{"compound": "PtNi₃Si₄", "space_group": "Cmc2₁, orthorhombic", "method": "rSCAN", "DOS within ~0.4 eV of EF [states/eV per atom]": 0.272}
{"compound": "BaBi₂Cr₂O₇", "space_group": "C2, monoclinic", "method": "PBE+U", "cell parameter a [Å]": 9.450, "cell length b [Å]": 6.010, "unit cell dimension c [Å]": 8.466, "β angle of the conventional unit cell [degrees]": 112.4}